DFT results

harmonic transition-state theory on optB88-vdW//rev-vdW-DF2 run on reaction Cu(hfac)2* → Cu(CF3C(O)CC(CF3)O)(hfac)* + H* on Al-terminated θ-CuAl2(001) precovered with 10.9 H per nm², 1.83 nm² cell, hfac: hexafluoroacetylacetonate (remark: the same calculation in rev-vdW-DF2 missed its lab check on clean surfaces' barriers; the barrier may be too high, as the path starts above the reactants' lowest state; the surface itself rearranges; the layer rearranges into a higher form than its reference, and a lower one may exist; a lower path, on which other bonds change too, may exist; may be too fast, as any rise to the separated fragments isn't counted; further bonds break past the saddle) finished: log10 of the reaction probability per collision from the gas (300 °C, if the layer doesn't block it) = 0.0
r2SCAN with half a core hole run on amorphous InGaZnO_x (In/Ga/Zn molar ratio 2/3/1), O atom (neighbours Ga at 1.84 Å (which has 5 O), Ga at 1.84 Å (4 O)), pristine structure from quench run 7, 1 eV line broadening, absolute energy scale set by the measured peak of ZnO (remark: not checked against measurements; a learned potential made the glass) finished: peak cross-section of the O K-edge absorption (1st of 4 peaks) = 1.15 Mb, peak cross-section of the O K-edge absorption (2nd of 4 peaks) = 0.96 Mb, peak cross-section of the O K-edge absorption (3rd of 4 peaks) = 0.73 Mb, peak cross-section of the O K-edge absorption (4th of 4 peaks) = 0.53 Mb
ωB97M-V/SMD//B3LYP-D4 run on the transition state in the aqueous cleavage of the Ge-Si bond of GeH2(SiH3)-SiH3 (a cluster model of SiGe) by HF, no further explicit waters, etchant at 1 mol/L, direct path with no adduct; at this point: Ge-F forms, Ge-Si breaks and H transfer finished: Ge-Si Wiberg bond order (bond to the leaving group) = 0.35, intrinsic atomic orbital charge on the central Ge = 0.41 e, intrinsic atomic orbital charge on the leaving Si = 0.65 e, Ge-F Wiberg bond order (forming bond) = 0.07
r2SCAN+rVV10 run on ordered AlSb0.5As0.5 (space group P-4m2, tetragonal), molybdenum interstitial, alloy with an ordered atomic arrangement finished: Bader charge of the Mo atom (defect charge +2) = 0.24 e, Bader charge of the Mo atom (defect charge +1) = -0.07 e, Bader charge of the Mo atom (defect charge 0) = -0.41 e